Computed values

Calculations on Os on C's site in W2C [P-31m] (the lowest of the inequivalent sites) with r2SCAN meta-GGA yield a q_Bader(Os) of -1.11 e, a magnetic moment on the Os atom of 0 Bohr magnetons, a relaxation volume of 14.6 Å^3 and a minimum Os-W distance of 2.33 Å. Calculations on the Os_Nb defect in niobium disilicide (NbSi₂) [P6₂22] with r2SCAN meta-GGA yield a q_Bader(Os) of -1.01 e, a magnetic moment on the Os atom of 0 Bohr magnetons, a relaxation volume of -6.5 Å^3, a minimum Os-Si distance of 2.58 Å and a minimum Os-Nb distance of 3.26 Å.